DFT results

Ca2SCl2 (R-3m, #166) / rev-vdW-DF2 / bulk modulus 24 GPa
KMgCuSe2 (P2/c) / r²SCAN+SOC / volume 26 Å³ per atom
Co2FeGa (P4/mmm), on the lattice of Co2FeAl / PET-OMat-S (machine-learned potential) (remark: without LO-TO splitting) / top optical phonon 290 cm⁻¹
GeSi5N8 (F-43m, #216), +1.6% uniaxial deformation along [111] / DFT-r2SCAN / energy relative to the unstrained cell 4.926 meV/atom / uniaxial stress, positive in tension 11.52 GPa
TaNiP (P-6m2, #187) / rSCAN / volume 13 Å³ per atom
TaCuAl (P4/nmm) / DFT-PBEsol / resistivity times mean free path, ρλ (in the basal plane) 9.348 10⁻¹⁶ Ω m² / resistivity times mean free path, ρλ (along c) 23.72 10⁻¹⁶ Ω m² / Poisson's ratio (Hill average) 0.364
Ca2La4Pb2ON (I4/mmm, #139) / PET-OMat-S (machine-learned potential) / elastic constant C44 43.94 GPa / Poisson's ratio (Hill average) 0.253 / longitudinal speed of sound in a polycrystal 3.902 km/s / transverse speed of sound in a polycrystal 2.244 km/s / elastic Debye temperature 251.0 K
VSi3C4 (Cm, #8) / DFT-r2SCAN / density of states within about 0.2 eV of the Fermi level 0.246 states/eV per atom / spin polarisation near the Fermi level 99.30 % / largest spin moment on one atom 0.824 μB